## Mg-doped monoclinic ZrO<sub>2</sub> (P21/c) with Mg on 3.12% of cation sites and charge-compensating vacancies on 1.56% of O sites, clamped to the polar phase's (001) plane at -3% biaxial strain, in its own lowest orientation, one quasi-random Zr31MgO63 cell
r2SCAN results
remark: not checked against measurements
pseudocubic lattice parameter, shortest axis: 4.918 Å
intermediate pseudocubic lattice constant: 5.119 Å
longest cell edge in the pseudocubic setting: 5.454 Å

## Zn/W co-doped tetragonal ZrO<sub>2</sub> (P42/nmc) with 3.12% Zn and 3.12% W on the cation sites, stress-free, one quasi-random Zr30ZnWO64 cell
LDA results
remark: not checked against measurements
pseudocubic lattice parameter, shortest axis: 5.029 Å
intermediate pseudocubic lattice constant: 5.032 Å
longest cell edge in the pseudocubic setting: 5.114 Å

## o-Hf<sub>0.5</sub>Zr<sub>0.5</sub>O<sub>2</sub> (Pca2₁, polar), clamped to the polar phase's (001) plane at +1% biaxial strain, in its own lowest orientation, one quasi-random Hf16Zr16O64 cell
r2SCAN results
remark: not checked against measurements
pseudocubic lattice parameter, shortest axis: 5.026 Å
intermediate pseudocubic lattice constant: 5.101 Å
longest cell edge in the pseudocubic setting: 5.319 Å

## P42/nmc-phase ZrO<sub>2</sub> with 12.5% Ge on the cation sublattice, dopants filling neighbouring cation planes one by one, the planes normal to the c axis of the polar phase, stress-free, Zr28Ge4O64 cell
HSE06 results
remark: not checked against measurements; the tetragonal cell is distorted, and is tetragonal only on average
pseudocubic lattice parameter, shortest axis: 5.036 Å
intermediate pseudocubic lattice constant: 5.051 Å
longest cell edge in the pseudocubic setting: 5.228 Å

## tetragonal (P42/nmc) HfO2 with Al on 6.25% of the cation sites and compensating vacancies on 1.56% of the O sites, clamped to the polar phase's (001) plane at -1% biaxial strain, in its own lowest orientation, one quasi-random Hf30Al2O63 cell
PBEsol results
remark: not checked against measurements; the tetragonal cell is distorted, and is tetragonal only on average
pseudocubic lattice parameter, shortest axis: 4.948 Å
intermediate pseudocubic lattice constant: 5.081 Å
longest cell edge in the pseudocubic setting: 5.167 Å

## tetragonal (P42/nmc) HfO2 with La on 6.25% of the cation sites, compensating vacancies on 1.56% of the O sites and uncompensated vacancies on 1.56% of the O sites, stress-free, one quasi-random Hf30La2O62 cell
HSE06 results
remark: not checked against measurements; the tetragonal cell is distorted, and is tetragonal only on average
pseudocubic lattice parameter, shortest axis: 5.122 Å
intermediate pseudocubic lattice constant: 5.122 Å
longest cell edge in the pseudocubic setting: 5.166 Å

## antipolar orthorhombic Pbca Hf<sub>0.25</sub>Zr<sub>0.75</sub>O<sub>2</sub>, stress-free, one quasi-random Zr24Hf8O64 cell
LDA results
pseudocubic lattice parameter, shortest axis: 4.977 Å
intermediate pseudocubic lattice constant: 5.023 Å
longest cell edge in the pseudocubic setting: 5.202 Å

## aluminum and tantalum co-doped HfO<sub>2</sub>, antipolar orthorhombic phase (Pbca), at 3.12% and 3.12% of cation sites, respectively, stress-free, one quasi-random Hf30AlTaO64 cell
LDA results
remark: not checked against measurements
pseudocubic lattice parameter, shortest axis: 4.937 Å
intermediate pseudocubic lattice constant: 4.989 Å
longest cell edge in the pseudocubic setting: 5.159 Å

## Ce-doped monoclinic HfO<sub>2</sub> (P21/c) with 6.25% of cation sites substituted, clamped to the polar phase's (001) plane at +3% biaxial strain, in its own lowest orientation, one quasi-random Hf30Ce2O64 cell
LDA results
remark: not checked against measurements
pseudocubic lattice parameter, shortest axis: 5.058 Å
intermediate pseudocubic lattice constant: 5.156 Å
longest cell edge in the pseudocubic setting: 5.356 Å

## tetragonal (P42/nmc) HfO2 with Lu on 6.25% of the cation sites and Nb on 6.25% of the cation sites, stress-free, one quasi-random Hf28Lu2Nb2O64 cell
r2SCAN results
remark: not checked against measurements
pseudocubic lattice parameter, shortest axis: 5.074 Å
intermediate pseudocubic lattice constant: 5.083 Å
longest cell edge in the pseudocubic setting: 5.207 Å

## tetragonal (P42/nmc) ZrO<sub>2</sub>:Al,F with Al at a cation-site fraction of 3.12% and F at an anion-site fraction of 1.56%, stress-free, one quasi-random Zr31AlO63F cell
r2SCAN+rVV10 results
remark: not checked against measurements
pseudocubic lattice parameter, shortest axis: 5.077 Å
intermediate pseudocubic lattice constant: 5.077 Å
longest cell edge in the pseudocubic setting: 5.200 Å

## antipolar orthorhombic (Pbca) HfO2 with In on 6.25% of the cation sites and compensating vacancies on 1.56% of the O sites, stress-free, one quasi-random Hf30In2O63 cell
PBEsol results
remark: not checked against measurements
pseudocubic lattice parameter, shortest axis: 5.007 Å
intermediate pseudocubic lattice constant: 5.051 Å
longest cell edge in the pseudocubic setting: 5.226 Å

## t-ZrO<sub>2</sub> (space group P42/nmc) with uncompensated vacancies on 4.69% of the O sublattice, stress-free, Zr32O61 cell
r2SCAN+rVV10 results
remark: not checked against measurements
pseudocubic lattice parameter, shortest axis: 5.073 Å
intermediate pseudocubic lattice constant: 5.074 Å
longest cell edge in the pseudocubic setting: 5.183 Å

## tetragonal (P42/nmc) phase of Hf<sub>0.5</sub>Zr<sub>0.5</sub>O<sub>2</sub> doped with Ga on 12.5% of cation sites, with 3.12% of the O sites vacant for charge compensation, stress-free, one quasi-random Hf14Zr14Ga4O62 cell
r2SCAN results
remark: not checked against measurements; the tetragonal cell is distorted, and is tetragonal only on average
pseudocubic lattice parameter, shortest axis: 5.056 Å
intermediate pseudocubic lattice constant: 5.083 Å
longest cell edge in the pseudocubic setting: 5.162 Å

## tetragonal (P42/nmc) HfO2 with In on 3.12% of the cation sites and Ta on 3.12% of the cation sites, stress-free, one quasi-random Hf30InTaO64 cell
PBEsol results
remark: not checked against measurements; the tetragonal cell has distorted in this method
pseudocubic lattice parameter, shortest axis: 5.053 Å
intermediate pseudocubic lattice constant: 5.085 Å
longest cell edge in the pseudocubic setting: 5.167 Å

## orthorhombic antipolar ZrO<sub>2</sub> (space group No. 61, Pbca) containing barium on 3.12% of its cation sites and charge-balancing oxygen vacancies on 1.56% of its O sites, clamped to the polar phase's (111) plane at -1% biaxial strain, in its own lowest orientation, one quasi-random Zr31BaO63 cell
PBEsol results
remark: not checked against measurements
pseudocubic lattice parameter, shortest axis: 5.019 Å
intermediate pseudocubic lattice constant: 5.089 Å
longest cell edge in the pseudocubic setting: 5.251 Å

## orthorhombic antipolar ZrO<sub>2</sub> (space group No. 61, Pbca) containing scandium on 6.25% of its cation sites and charge-balancing oxygen vacancies on 1.56% of its O sites, clamped to the polar phase's (111) plane at +3% biaxial strain, in its own lowest orientation, one quasi-random Zr30Sc2O63 cell
r2SCAN+rVV10 results
remark: not checked against measurements
pseudocubic lattice parameter, shortest axis: 5.105 Å
intermediate pseudocubic lattice constant: 5.159 Å
longest cell edge in the pseudocubic setting: 5.307 Å

## antipolar orthorhombic (Pbca) ZrO2 with Fe on 12.5% of the cation sites and compensating vacancies on 3.12% of the O sites, stress-free, one quasi-random Zr28Fe4O62 cell
r2SCAN+rVV10 results
remark: not checked against measurements
pseudocubic lattice parameter, shortest axis: 5.018 Å
intermediate pseudocubic lattice constant: 5.070 Å
longest cell edge in the pseudocubic setting: 5.224 Å

## tetragonal (P42/nmc) HfO2 with Ca on 9.38% of the cation sites and compensating vacancies on 4.69% of the O sites, stress-free, one quasi-random Hf29Ca3O61 cell
PBEsol results
remark: not checked against measurements; the tetragonal cell is distorted, and is tetragonal only on average; nearer to cubic than to tetragonal
pseudocubic lattice parameter, shortest axis: 5.093 Å
intermediate pseudocubic lattice constant: 5.101 Å
longest cell edge in the pseudocubic setting: 5.105 Å

## Ge-doped t-HfO<sub>2</sub> (P42/nmc, 25% Ge on cation sites), stress-free, one quasi-random Hf24Ge8O64 cell
PBEsol results
remark: not checked against measurements; the tetragonal cell is distorted, and is tetragonal only on average
pseudocubic lattice parameter, shortest axis: 4.945 Å
intermediate pseudocubic lattice constant: 5.004 Å
longest cell edge in the pseudocubic setting: 5.265 Å

## P42/nmc Zr:HfO<sub>2</sub> (25% Zr on the cation sublattice, dopants filling adjacent (100) cation planes in sequence, indexed in the polar-phase cell), stress-free, Hf24Zr8O64 cell
LDA results
pseudocubic lattice parameter, shortest axis: 5.010 Å
intermediate pseudocubic lattice constant: 5.010 Å
longest cell edge in the pseudocubic setting: 5.104 Å

## m-phase ZrO<sub>2</sub> (P21/c) containing indium at 6.25% and niobium at 6.25% of all cations, stress-free, one quasi-random Zr28In2Nb2O64 cell
PBEsol results
remark: not checked against measurements
pseudocubic lattice parameter, shortest axis: 5.120 Å
intermediate pseudocubic lattice constant: 5.205 Å
longest cell edge in the pseudocubic setting: 5.292 Å

## tetragonal (P42/nmc) ZrO2 with Ba on 3.12% of the cation sites and Ta on 6.25% of the cation sites, stress-free, one quasi-random Zr29Ta2BaO64 cell
r2SCAN+rVV10 results
remark: not checked against measurements
pseudocubic lattice parameter, shortest axis: 5.100 Å
intermediate pseudocubic lattice constant: 5.111 Å
longest cell edge in the pseudocubic setting: 5.250 Å

## antipolar orthorhombic Hf<sub>0.5</sub>Zr<sub>0.5</sub>O<sub>2</sub> (Pbca) with 6.25 cat.% La, 3.12 cat.% Ti and charge-compensating oxygen vacancies (1.56% of O sites), stress-free, one quasi-random Zr15Hf14La2TiO63 cell
r2SCAN results
remark: not checked against measurements
pseudocubic lattice parameter, shortest axis: 5.052 Å
intermediate pseudocubic lattice constant: 5.123 Å
longest cell edge in the pseudocubic setting: 5.270 Å

## tetragonal (P42/nmc) phase of Hf<sub>0.5</sub>Zr<sub>0.5</sub>O<sub>2</sub> doped with Co on 9.38% of cation sites, with 4.69% of the O sites vacant for charge compensation, stress-free, one quasi-random Zr15Hf14Co3O61 cell
LDA results
remark: not checked against measurements
pseudocubic lattice parameter, shortest axis: 5.010 Å
intermediate pseudocubic lattice constant: 5.019 Å
longest cell edge in the pseudocubic setting: 5.093 Å

## cerium-doped o-HfO<sub>2</sub> (Pbcn), dopant content 9.38% of cation sites, stress-free, one quasi-random Hf29Ce3O64 cell
r2SCAN+rVV10 results
pseudocubic lattice parameter, shortest axis: 4.968 Å
intermediate pseudocubic lattice constant: 5.221 Å
longest cell edge in the pseudocubic setting: 5.683 Å

## tetragonal (P42/nmc) phase of Hf<sub>0.5</sub>Zr<sub>0.5</sub>O<sub>2</sub> doped with Er on 6.25% of cation sites, with 1.56% of the O sites vacant for charge compensation, stress-free, one quasi-random Hf15Zr15Er2O63 cell
PBEsol results
remark: not checked against measurements
pseudocubic lattice parameter, shortest axis: 5.071 Å
intermediate pseudocubic lattice constant: 5.079 Å
longest cell edge in the pseudocubic setting: 5.152 Å

## Ti-doped monoclinic ZrO<sub>2</sub> (P21/c) with 12.5% of cation sites substituted, stress-free, one quasi-random Zr28Ti4O64 cell
PBEsol results
remark: not checked against measurements
pseudocubic lattice parameter, shortest axis: 5.086 Å
intermediate pseudocubic lattice constant: 5.174 Å
longest cell edge in the pseudocubic setting: 5.270 Å

## Ti-doped monoclinic ZrO<sub>2</sub> (P21/c) with 6.25% of cation sites substituted, clamped to the polar phase's (001) plane at +2% biaxial strain, in its own lowest orientation, one quasi-random Zr30Ti2O64 cell
r2SCAN results
remark: not checked against measurements
pseudocubic lattice parameter, shortest axis: 5.143 Å
intermediate pseudocubic lattice constant: 5.154 Å
longest cell edge in the pseudocubic setting: 5.394 Å

## tetragonal (P42/nmc) phase of Hf<sub>0.5</sub>Zr<sub>0.5</sub>O<sub>2</sub> doped with Sr on 3.12% of cation sites, with 1.56% of the O sites vacant for charge compensation, clamped to the polar phase's (111) plane at -2% biaxial strain, in its own lowest orientation, one quasi-random Zr16Hf15SrO63 cell
r2SCAN results
remark: not checked against measurements; the tetragonal cell is distorted, and is tetragonal only on average
pseudocubic lattice parameter, shortest axis: 5.106 Å
intermediate pseudocubic lattice constant: 5.116 Å
longest cell edge in the pseudocubic setting: 5.156 Å

## monoclinic (P21/c) ZrO2 with Al on 6.25% of the cation sites and Ta on 6.25% of the cation sites, stress-free, one quasi-random Zr28Al2Ta2O64 cell
LDA results
remark: not checked against measurements
pseudocubic lattice parameter, shortest axis: 5.057 Å
intermediate pseudocubic lattice constant: 5.124 Å
longest cell edge in the pseudocubic setting: 5.241 Å

## m-phase HfO<sub>2</sub> (P21/c) containing barium at 3.12% and niobium at 6.25% of all cations, stress-free, one quasi-random Hf29Nb2BaO64 cell
LDA results
remark: not checked against measurements
pseudocubic lattice parameter, shortest axis: 5.063 Å
intermediate pseudocubic lattice constant: 5.159 Å
longest cell edge in the pseudocubic setting: 5.212 Å